AM05 run on ordered PtGeTe0.5S0.5 (No. 4) (remark: doubtful: it includes the strain energy of another functional's geometry) finished: ΔH_mix relative to PtGeTe (P213) and PtGeS (P213) = 65.84 meV atom⁻¹